Computed values

| Formula | Symmetry | System | Theory | Remark | Result |
|---|---|---|---|---|---|
| TaSi2 film grown by thermal ALD from sequential TaCl5 and SiH3N(CH3)2 exposures, in that order, on Si-terminated TaSi2(10-12) | - | doses: 10 Pa for 2 s then 100 Pa for 10 s, with 5 s purges | a mean-field microkinetic model on rev-vdW-DF2 (worse than guessing on published processes) | this model missed its lab check; some by-products' volatility is assumed; saturation is unsure, as dense layers rebuild the surface; self-limited growth, with solid C favoured | net Si gain per ALD cycle at a substrate temperature of 300 °C 0.78 atoms/nm²; net Ta gain per ALD cycle at a substrate temperature of 300 °C 0.39 atoms/nm²; net Si gain per ALD cycle at a substrate temperature of 400 °C 5.0 atoms/nm²; net Ta gain per ALD cycle at a substrate temperature of 400 °C 2.5 atoms/nm² |
| F interstitial in 1:1:2 (In:Ga:Zn) amorphous In-Ga-Zn oxide | - | Fermi level at the conduction band minimum, against ½F2 | hybrid DFT (HSE06) | a learned potential made the glass; not checked against measurements | σ of the defect formation energy E^f over all sampled sites for q = -1 0.34 eV |
| amorphous InGaZnO4 (cooled at 3 K/ps) | - | O atom (bonded to 3 Ga; 3.73 Å from the defect) at interstitial H (charge -1; as a hydroxyl; nearest metals Ga at 2.4 Å, Zn at 2.5 Å, Ga at 2.5 Å, Zn at 2.7 Å and Zn at 2.8 Å) | DFT (r2SCAN) | not checked against measurements; a learned potential made the glass; it may ionize in a larger cell; metals trap two of the electrons, and in HSE06 such forms are almost never as stable as charge +1; includes a lasting rearrangement of the glass; without the cell's charged background, about 0.2 eV higher per unit of positive charge; with the core hole its sign may differ | O 1s BE shift (initial state only) vs. mean O BE of the defect-free film 0.71 eV; initial-state chemical shift of the O 1s XPS binding energy from the same atom's defect-free value 0.37 eV |
| SiMe3Cl adsorbed on bare GaN(10-10) | - | coverage 1.01 per nm², reacted: split into SiC2H6Cl (on Ga and N) and CH3 (on Ga), 1 Si-C bond opened | HSE06-D3//r²SCAN+rVV10 | not checked against measurements; other products may be lower | adsorption energy with surface reaction, referenced to the gas-phase molecule (exothermic negative) -2.97 eV |
| pristine rhodium (111) substrate | - | F atom (bonded to Rh of the surface; one of 2 alike) of reacted SF6 (split into F3S (on Rh) and 3 × F (on Rh)), coverage 1.01 per nm² | PBEsol ΔSCF on r²SCAN+rVV10 geometries | not checked against measurements; other products may be lower | BE(F 1s) + Φ(adsorbate-free surface) − BE(F 1s, F bonded to S in SF6 gas) -6.59 eV |
| a free-standing (001) film of 6 cation layers cut from polar orthorhombic (Pca21) ZrO2 | - | polar axis c, at +3% biaxial strain, with 1 × (OH⁻ added on the positive face and H⁺ added on the negative face) per 28 Å² cell | r²SCAN+rVV10 | not checked against measurements; includes the effect of the field from its faces' net charge | excess energy per surface area (mean of both faces, relative to the equally strained crystal and free H2O at 0 K) 1.369 J/m²; energy relative to the bulk monoclinic (P21/c) phase without strain and free H2O at 0 K 514.8 meV per cation |
| BaNi12B6 | R-3m | r2SCAN structure | hybrid DFT (HSE06) | - | ρλ along the a axis at constant λ 15.9 ×10⁻¹⁶ Ω m²; ρ₀λ product along c (constant mean free path approximation) 21.7 ×10⁻¹⁶ Ω m²; ρλ product (constant mean free path, from the direction-averaged conductivity) 17.4 ×10⁻¹⁶ Ω m² |
| scission of surface-bound CH3CO into surface-bound CH3 and CO on W(110) | - | - | rev-vdW-DF2 | this method missed its lab check | activation barrier relative to the adsorbed reactant 1.49 eV |